RuCuAl4 in I422 (-0.5% [110] uniaxial strain) was studied in GGA-PBE, where its N(E) within ~0.2 eV of E_F equals 0.512 states/eV per atom, its E(ε) − E(0) equals 0.169 meV atom⁻¹ and its uniaxial stress σ (positive in tension) equals -0.691 GPa. An ultrathin sheet of ordered In0.75Ga0.25Se0.75S0.25 (biaxial strain ε_∥ = +2.4%) was studied in DFT-LDA (remark: doubtful), where its hole effective mass m_h* harmonically averaged over directions equals 2.596 m0. RhPtAl2 in P4/mmm was studied in SevenNet-0 (machine-learned potential) (remark: doubtful: it relaxed to a cell whose proportions differ from the given one's by over 8%), where its elastic stiffness constant C44 equals 46.95 GPa, its Voigt-Reuss-Hill Poisson ratio ν_VRH equals 0.434, its speed of sound (longitudinal, polycrystalline) equals 4.850 km s⁻¹, its polycrystalline transverse sound velocity equals 1.652 km s⁻¹ and its θ_D from the mean sound velocity equals 231.8 K. Within GGA-PBE, NaGaSi2O6 in C2/c is found to have a shortest Na–X distance (X in the first shell) of 2.405 Å and a longest Na bond length in the first coordination shell of 2.454 Å.